Computed values

Crystal  Space group  System  Theory  Remark  ΔE_sub [eV]
dicalcium aluminate (Ca₂Al₂O₅)  Ima2  Zr atom occupying an Al lattice site (Zr_{Al}) (4-fold site), 1 in every 8 substituted  PET-OMat-S (machine-learned potential)  -  1.36
CsCl-type osmium monosilicide  -  Ru atom occupying an Os lattice site (Ru_{Os}), 1 in every 16 substituted  WC  doubtful: it includes the strain energy of another functional's geometry  -0.60